Computed values

hydroxylated monoclinic ZrO2(-111), with 4.5 bridging OH per nm², N atom (in C6H17HfN2O; bonded to 2 C and Hf, and to Zr of the surface) of the adsorbed product of the step O-Hf(NEtMe)3* + H2O → O-Hf(NEtMe)2(OH)* + HNEtMe (earlier: Hf(NEtMe)4 binds at O-H and loses NEtMe as HNEtMe), coverage 0.75 per nm² by r²SCAN+rVV10 (remark: the product may have lower forms) => bond length N-C 1.47 Å, bond length N-Hf 2.16 Å, bond length N-Zr (to the surface) 2.52 Å, height above the adsorbate-free surface's top heavy atom 1.0 Å